crystal  space group  method  formation energy [eV/atom]
InTiN2  No. 143  r²SCAN  -0.97
GdIn2O4  No. 166  r²SCAN  -2.29